DFT results

r²SCAN run on interstitial O near the interface of amorphous Al2O3 on amorphous InGaZnO4, 2.3 Å into the amorphous InGaZnO4 from interface 1, bonded to 2 O at charge +2, bonded to 2 Ga + 1 Zn at charge -2 (remark: one site in one model; one charge is only metastable; the glass itself may hold the carrier; the defect moves or rebonds away from this site; the same calculation in HSE06 missed its lab check) finished: transition level above valence band of amorphous InGaZnO4 (+1/0) = -0.07 eV
HISS run on vacant O site near the boundary between non-crystalline SiO₂ and non-crystalline InGaZnO₄ (model 2), distance to interface 2 = 1.8 Å, in a-SiO₂, nearest neighbors 1 × In, 1 × Si (remark: one site in one model; not converged with the cell's size; the same calculation in HSE06 missed its lab check) finished: transition level above valence band of amorphous InGaZnO4 (+2/0) = 3.42 eV